Simulation summary

Formula, Symmetry, Case, Functional, Remark, Result
KSb2Se4, P-1, "S_Se (site 1 of 4), sublattice concentration 1/16", hybrid DFT (HSE06), doubtful: it includes the strain energy of another functional's geometry, substitution energy 0.1 eV
CeRh2Ge2, I4/mmm, "(100) surface, 4.1 Å film", DFT-PBEsol, -, surface energy 1.6 J/m2
Au5Ag, P4/mmm, -, DFT (LDA), -, density of states within about 0.4 eV of the Fermi level 0.287 states/eV per atom
Zr3AlC2 MAX phase, -, "Sb_Zr (6-fold site), sublattice concentration 1/18", DFT (r2SCAN), -, lattice constant a 3.340 Å; lattice constant c 19.92 Å; mean distance from the doped site to its 6 nearest neighbours 2.416 Å; change in volume per atom 0.192 %
Sn3Ge2, F222, "Sb substituting for Sn (site 2 of 3), 1 in 18", DFT (LDA), -, density of states within about 0.4 eV of the Fermi level 0.183 states/eV per atom
Ti4Mn3Rh, Pmmm, -, DFT (r2SCAN), doubtful, lattice constant a 3.015 Å; lattice constant b 4.305 Å; lattice constant c 8.448 Å
SrCaCr2O8, C2/m, -, DFT (r2SCAN), -, volume 14 Å³/atom
Rh2AgSe4, I4_1/amd, "neutral Rh_Ag, 28-atom host supercell", hybrid DFT (HSE06), -, density of states within about 0.4 eV of the Fermi level 0.329 states/eV per atom
NbTe5, Cmcm, -, rVV10, -, bulk modulus 24 GPa
ordered Ge1.5Si1.5N4, P3, -, MACE-MPA-0 (machine-learned potential), -, energy of formation -0.6 eV/atom
CoPdNi4, P4mm, -, DFT (r2SCAN), -, lattice constant a 2.541 Å; lattice constant c 10.59 Å; density 9.725 g/cm³; mean distance to the nearest neighbour 2.468 Å; mean distance from Co to its 12 nearest neighbours 2.549 Å
V5Pt4Ni, P4/mmm, -, DFT (r2SCAN), -, energy of formation -0.5 eV/atom
Ta2Pt, I4/mcm, "(1 0 1) surface, 12.0 Å thick layer", DFT (r2SCAN), -, surface energy 2.7 J/m2
Pd2B, Pnnm, "(0 1 0) surface, 10.2 Å thick layer", DFT (r2SCAN), -, density of states within about 0.2 eV of the Fermi level 0.271 states/eV per atom
HfSnTaSe6, R3, -, rev-vdW-DF2, -, density of states within about 0.4 eV of the Fermi level 0.303 states/eV per atom; energy of mixing from Hf2TaSe6 and Sn2TaSe6 in the R-3 structure 8.611 meV/atom
Rb2RuCl4Br2, I4/mmm, -, PBEsol+SOC, -, net moment 0.2 μB/atom
Hg2Zn5Cd3S2Te8, P1, -, DFT-PBEsol, -, hole mass (harmonic mean over directions) 0.137 m_e; energy of mixing from HgZn4STe4 and HgCd4STe4 in the I-4 structure 2.882 meV/atom
Sc2Se3, Fddd, -, hybrid DFT (HSE06), -, energy of formation -2.0 eV/atom
MoTlOI4, P1, -, N12, "not the ground state; doubtful: the moment doesn't fit the electron count, so bands are partly filled on this k-mesh", calculated gap between filled and empty levels 0.000 eV
Ni3Sn-type Ti3In, -, "Cd_In, sublattice concentration 1/6", optB88-vdW, -, density of states within about 0.4 eV of the Fermi level 1.350 states/eV per atom
LiTiFePt, F-43m, -, PET-OMat-S (machine-learned potential), -, longitudinal speed of sound in a polycrystal 4.018 km/s; transverse speed of sound in a polycrystal 2.066 km/s; elastic Debye temperature 290.6 K
Mg2PbS3, P-3m1, "(11-20) surface, 9.5 Å thick layer", WC, -, calculated smallest direct gap 0.775 eV
tetradymite-type Bi₂Se₂Te, -, "aluminum substitutional on bismuth, substitution level 1/14", DFT (r2SCAN), doubtful: it includes the strain energy of another functional's geometry, substitution energy -0.7 eV
SrMnCr2O8, P-3, "vanadium dopant on a chromium site, sublattice concentration 1/6", rVV10+U, not the ground state, net spin moment of the cell 14 μB; largest spin moment on one atom 4.230 μB
FeAl, Imma, "(001) surface, 12.2 Å film", DFT (r2SCAN), -, mean distance to the nearest neighbour 2.470 Å; distance between the film's outermost nuclei 10.40 Å; shortest distance between two atoms 2.377 Å
K2NaRhF6, Fm-3m, "(1 1 0) surface, 11.8 Å thick layer", DFT (r2SCAN), -, ionization energy 5.5 eV
La2HfO5, Cmcm, "neutral La_Hf, 48-atom supercell, elemental reference states", hybrid DFT (HSE06), doubtful: it includes the strain energy of another functional's geometry, defect formation energy 4.5 eV
Nb4GeC2Sb, P-6m2, "neutral Va_C, 32-atom host supercell", DFT (r2SCAN), -, mean outward shift of the defect site's first shell of neighbours -0.004 Å; largest shift of a host atom 0.051 Å
SrCaAuSi3, Fmmm, "neutral Ca_Sr, 24-atom supercell, elemental reference states", PET-OMat-S (machine-learned potential), -, defect formation energy 0.0 eV
Co12Ni3Pd, P-6m2, -, DFT (r2SCAN), doubtful: it includes the strain energy of another functional's geometry, energy of formation 0.0 eV/atom
Cu6ZnO8, Fm-3m, -, GAM, -, density of states within about 0.4 eV of the Fermi level 0.516 states/eV per atom
θ-MnN, I4/mmm, "Cd_Mn, sublattice concentration 1/16", DFT-PBEsol, -, substitution energy 3.4 eV